DFT results

RPBE gives O diffusion along the Σ5(210)[001] STGB in fcc Cu (remark: the same calculation in r2SCAN missed its lab check) an energy of the substitutional O above the most stable state of O there of 0.21 eV and an energy of the interstitial O above the most stable state of O there of 0.00 eV.